Calculations on SnGeSb2TeSe4 (space group Cm, no. 8) with HSE06@PBE (remark: doubtful: the step to a band edge, which was taken from another method's bands, may not hold here) yield a calculated Eg of 0.21 eV. Calculations on L10 PtPd (-0.5% biaxial strain in the (001) plane) with vdW-DF-C09 yield a calculated Eg of 0.00 eV. Calculations on cubic Li3Sb (on the lattice of Li3Bi) with DFT (PBE) yield a calculated Eg of 0.67 eV. Experimentally, unstrained Li3Sb (β, Fm-3m) has a band gap of 1.25 eV. Calculations on In2GaP3 (space group P3m1) with HSE06@PBE yield a calculated Eg of 1.29 eV. With r2SCAN meta-GGA, we obtain for HfPtSe4 (space group C2/m, no. 12) (+2% biaxial strain in the (100) plane, other dimensions held) a calculated Eg of 0.32 eV. With DFT (PBE), we obtain for TlAuAs2 (space group P4/mmm, no. 123) a calculated Eg of 0.00 eV. With DFT-LDA, we obtain for anatase HfO2 (-1% biaxial strain in the (001) plane) a calculated Eg of 4.36 eV. In the lab, HfO2 (phase not stated) shows a band gap of 6.0 eV (gate oxide). With r2SCAN meta-GGA, we obtain for HfSSe (space group P3m1, no. 156) (+1.5% biaxial strain in the (0001) plane, other dimensions held) a calculated Eg of 1.04 eV.